Simulation summary

Crystal	Symmetry	Theory	Remark	Lowest optical-branch frequency at the BZ center (negative for an imaginary mode) [cm^-1]
NaScSTe	R3m	LDA	doubtful	122.1
Sb6STe8	C2/m	PET-OMat-S+D3(BJ) (machine-learned potential)	-	35.15
CoPt$_2$Ni$_3$	#12	PET-OMat-S (machine-learned potential)	-	77.58
Ta$_2$NbSi$_6$	#21	PET-OMat-S (machine-learned potential)	-	113.9
Mg$_4$CdSe$_5$	#160	PBE	-	29.29
TaNbAsP	#44	SevenNet-0 (machine-learned potential)	-	114.2
ZrSiC$_2$	#186	PBE	-	47.55
Bi$_2$Sb$_2$S$_3$Te$_3$	#8	PET-OMAD-S+D3(BJ) (machine-learned potential)	-	37.35
Cr$_3$Fe$_4$	#12	MEAM (force field)	-	168.3
CoCuAl	P3m1	MACE-MPA-0 (machine-learned potential)	-	108.1
ZrTiSn$_2$S$_8$	#3	MACE-MPA-0+D3(BJ) (machine-learned potential)	-	52.62
Mn$_2$NiZn	#123	PBEsol	-	170.4
Hg$_4$ZnSe$_5$	#160	PET-OMAD-S (machine-learned potential)	-	16.75
La$_4$BiSb	#107	SevenNet-0 (machine-learned potential)	-	41.66
SiV$_2$MoO$_{10}$	#81	PET-MAD-S 1.6+D3(BJ) (machine-learned potential)	-	119.1
β-tin nitride	-	PBE	-	56.41
HgInAlO4	R3m	MACE-MPA-0 (machine-learned potential)	-	40.00
TiMo$_2$	#11	PET-OMat-S (machine-learned potential)	-	126.5
Nb$_2$W$_3$Mo$_2$	#12	PET-OMat-S (machine-learned potential)	-	110.0
TiTaC	#156	PBEsol	-	169.4
Sr$_2$HfTiO$_6$	#87	MACE-MPA-0 (machine-learned potential)	-	-39.60
Ga$_5$P$_2$As$_2$Sb	#119	PET-OMat-S (machine-learned potential)	-	52.35
In$_3$PSb$_2$	#156	PBEsol	-	31.34
Mo$_3$S$_5$Se	#8	PET-OMAD-S+D3(BJ) (machine-learned potential)	-	124.5
WIrO$_4$	#65	SevenNet-l3i5 (machine-learned potential)	-	107.7
CoCu$_2$	#139	PBE	-	141.3
AlVC$_2$	#186	PBEsol	-	116.7
TaNbRu$_2$	#123	PBE	-	108.2
Si2P2S	Cmc21	SevenNet-0 (machine-learned potential)	-	85.92
BiSbSeTe$_2$	#160	PBE+D3(BJ)	-	45.40
ZnZrO3	R3c	MACE-MPA-0+D3(BJ) (machine-learned potential)	-	76.72
Hg2Zn3S4Se	R3m	PET-MAD-S 1.6 (machine-learned potential)	-	19.69